Computed values

CaAgGe2 (space group Pnma) was studied in MACE-MPA-0 (machine-learned potential) (remark: without LO-TO splitting), where its highest optical phonon frequency at Γ equals 216 cm^-1.
Within PET-OMat-S (machine-learned potential), TiV5Mn4 (space group P4/mmm) (remark: without LO-TO splitting) is found to have a highest optical phonon frequency at Γ of 358 cm^-1.
ZrNi2In5 (space group I4/mmm) was studied in GGA-PBEsol (remark: without LO-TO splitting), where its highest optical phonon frequency at Γ equals 193 cm^-1.
PtCuAl (space group P-3m1) was studied in GGA-PBEsol (remark: without LO-TO splitting), where its highest optical phonon frequency at Γ equals 311 cm^-1.